Task: estimate the r2SCAN result for a (100)-oriented surface of GaPd2BaSb (space group P4/nmm) (d_slab = 4.6 Å).
Answer: WF 3.16 eV

Task: estimate the WC result for the (0001) surface of BiAs3 (space group R-3m) (7.3 Å film) (remark: doubtful).
Answer: WF 4.46 eV

Q: What does PBEsol give for a (101) slab of Zr4Mg3 (roughly 9 Å in thickness, a {771} face of the cubic parent, outermost magnesium substituted with indium)?
A: The WF is 3.61 eV.

Q: What does HSE06 give for a (10-10)-oriented surface of GaAg2AuLa4 (space group R-3m) (d_slab = 4.6 Å)?
A: The WF is 2.79 eV.